Simulation summary

When CdO2Sn (R3m) is calculated with PBE, the electronic density of states near the Fermi level (within about 0.2 eV) is 0.147 states/eV per atom.

We ran PBE+D3(BJ) on Br4Cl4HfZr (P2) and found that its lattice parameter a is 6.342 Å, its b-axis lattice constant is 7.659 Å, its length of lattice vector c is 6.455 Å, its mass density is 4.029 g/cc, its mean nearest-neighbor separation is 2.465 Å and its conventional-cell β is 106.1 deg.